An O atom (of a hydroxyl; neighbours In at 2.19 Å (which has 6 O), In at 2.20 Å (5 O), In at 2.29 Å (5 O); H at 0.997 Å; 1.0 Å from the defect) at interstitial H (charge +1; as a hydroxyl; nearest metals In at 2.5 Å, In at 2.7 Å, In at 2.7 Å, Zn at 2.7 Å and Ga at 2.7 Å) in melt-quenched amorphous InGaZnO<sub>4</sub> (quench rate 3 K/ps) was studied in LAK on r2SCAN geometries (remark: such values missed their lab check; a learned potential made the glass), where its quadrupole coupling C_Q of ¹⁷O equals -4.87 MHz and its field-gradient asymmetry η equals 0.19.
Within RPBE//rev-vdW-DF2, hydrogen transfer from adsorbed C<sub>2</sub>H<sub>4</sub> to the Si-terminated (10-11) surface of hexagonal MoSi<sub>2</sub> to form adsorbed CH<sub>2</sub>CH is found to have an activation barrier from the adsorbed reactant of 0.97 eV and an energy of the transition state relative to the gas-phase reactant of 0.08 eV.
Within HSE06 hybrid DFT, the aluminum–aluminum complex (Al<sub>Si</sub>–Al<sub>Si</sub>) in silicon (in its lowest form at each charge) (remark: the pair may not be bound) is found to have a change in formation energy at a hydrostatic volume change of -1.5% (charge -2, Fermi level at the valence band top) of 99 meV, a change in formation energy at a hydrostatic volume change of +1.5% (charge -2, Fermi level at the valence band top) of -100 meV, a change in formation energy at -1% strain under uniaxial stress along [110] in the most favourable orientation (charge -2, Fermi level at the valence band top) of -110 meV and a change in formation energy at +1% strain under uniaxial stress along [110] in the most favourable orientation (charge -2, Fermi level at the valence band top) of -120 meV.
Within transition-state theory on rev-vdW-DF2//r2SCAN+rVV10, the reaction Hf(OtBu)4 → Hf(OtBu)3* + OtBu* (Hf(OtBu)4 = tetrakis(tert-butoxo)hafnium) at a full inhibitor layer of bis(dimethylamino)dimethylsilane (bound by SiMe2(NMe2)2 → SiC6H17N2* + ½ H2; 1.9 per nm²) on bare Ru(0001) (1.57 nm² cell, gas at 10 Pa) (remark: not checked against measurements; from a constrained structure, not a true saddle; the inhibitors move aside, over an unknown barrier; with estimated vibrations) is found to have a log10 of the rate constant of the reaction from the adsorbed state in s⁻¹ (250 °C) of -29.2.
A surface Si atom (bonded to 4 O, and to Cl of the adsorbate; 1.5 Å below the adsorbate-free surface's top heavy atom) beside intact adsorbed AlMe2Cl on dried amorphous SiO2, with strained, exposed Si and 1.4 free OH per nm² (coverage 0.69 per nm²) was studied in PBEsol ΔSCF on r2SCAN+rVV10 geometries (remark: its lab check passed, but had no case like this; one small patch, and a learned potential made the glass; the surface is metastable, as it has a lower form; at best metastable, as a reacted form is lower), where its core-level Si 2p3/2 binding energy (from the vacuum level of the adsorbate-free surface, calibrated to one measured line) equals 109.54 eV and its core-level Si 2p3/2 binding-energy shift (relative to the substrate's own line) equals 0.97 eV.
Within DFT-LDA, a 5-layer stack of BN in Ab Ca Ab Ba Ab stacking (sites lettered from the bottom, anions in capitals) (remark: not checked against measurements) is found to have a spacing between the facing atomic planes of layers 1 and 2 (from the bottom) of 3.223 Å, a spacing between the facing atomic planes of layers 2 and 3 (from the bottom) of 3.229 Å, a spacing between the facing atomic planes of layers 3 and 4 (from the bottom) of 3.253 Å and a spacing between the facing atomic planes of layers 4 and 5 (from the bottom) of 3.246 Å.
Within rev-vdW-DF2, the reaction Al(CH3)* + H* → Al* + CH4* on Co(0001) (remark: this method puts whole depositions too far uphill) is found to have a reaction energy (each species adsorbed separately) of 0.74 eV.
Within r2SCAN meta-GGA, barium incorporated on the hafnium sublattice (Ba<sub>Hf</sub>) in monoclinic hafnium oxide in P2<sub>1</sub>/c, #14 (charge -2) (remark: such values missed their lab check, which had only other elements; the frozen core may make Hf's shifts 10 to 20% too large) is found to have an initial-state Hf 4f binding-energy shift from the perfect crystal (one atom 3.4 Å from the defect's centre) of -0.60 eV, an initial-state Hf 4f binding-energy shift from the perfect crystal (one atom 3.5 Å from the defect's centre, the lower in value of 2 sorts there) of -0.51 eV, an initial-state Hf 4f binding-energy shift from the perfect crystal (one atom 3.5 Å from the defect's centre, the higher in value of 2 sorts there) of -0.34 eV, an initial-state Hf 4f binding-energy shift from the perfect crystal (one atom 3.6 Å from the defect's centre, the 3rd highest in value of 3 sorts there) of -0.50 eV, an initial-state Hf 4f binding-energy shift from the perfect crystal (mean over 2 atoms 3.6 Å from the defect's centre, the 2nd highest in value of 3 sorts there) of -0.41 eV and an initial-state Hf 4f binding-energy shift from the perfect crystal (one atom 3.6 Å from the defect's centre, the highest in value of 3 sorts there) of -0.35 eV.
The etch step *MoF2 + *F → MoF3(g) (the Mo is an adatom, and takes F from the terrace) on Mo(110) with 3.6 F/nm² on the terrace (1.12 nm² cell) was studied in r2SCAN+rVV10, where its zero-point correction to the activation barrier equals -0.02 eV.
tetragonal (P42/nmc) ZrO2 with La on 12.5% of the cation sites, Ti on 6.25% of the cation sites and compensating vacancies on 3.12% of the O sites (stress-free, one quasi-random Zr26La4Ti2O62 cell) was studied in DFT (PBEsol) (remark: the same calculation in r2SCAN+rVV10 missed its lab check; the tetragonal cell is distorted, and is tetragonal only on average), where its mean static permittivity (at fixed strain) equals 36.7, its lowest principal static permittivity (at fixed strain) equals 31.2, its middle principal static permittivity (at fixed strain) equals 34.9 and its highest principal static permittivity (at fixed strain) equals 44.2.
amorphous Ti35Al15N50 was studied in r2SCAN meta-GGA (remark: not checked against measurements; a learned potential made the glass), where its density equals 4.16 g/cm³ and its rough bulk modulus equals 170 GPa.
Within RPBE//rev-vdW-DF2, (CH3)2NNH2* → CH3N(CH2)NH2* + H* on Rh(111) is found to have an activation barrier from the adsorbed reactant of 0.85 eV and an energy of the transition state relative to the gas-phase reactant of 0.49 eV.